{"formula": "TiWCo4Ru2Al4", "sg": "Pmm2", "xc": "r²SCAN", "density [g cm⁻³]": 8.462, "mean nearest-neighbour distance [Å]": 2.509, "lattice parameter a [Å]": 2.964, "cell length b [Å]": 4.163, "cell parameter along the c axis [Å]": 12.37, "average distance from Ru to its 8 nearest neighbors [Å]": 2.563}
{"formula": "CoCrAs2", "sg": "Pmn21", "xc": "GGA-PBEsol", "electronic DOS in a window of about ±0.4 eV centered on the Fermi energy [states/eV per atom]": 0.643, "spin polarization ratio near the Fermi energy [%]": -31.41, "highest spin magnetic moment among all atomic sites [Bohr magnetons]": 1.897}
{"formula": "Th2NSbO", "sg": "I-4m2", "xc": "sX-LDA", "calculated smallest valence-to-conduction band gap at the same k-point [eV]": 0.718}
{"formula": "Ti4Nb4Si5Ge3", "sg": "Pm", "xc": "MS-B86bl", "electronic DOS in a window of about ±0.4 eV centered on the Fermi energy [states/eV per atom]": 0.511}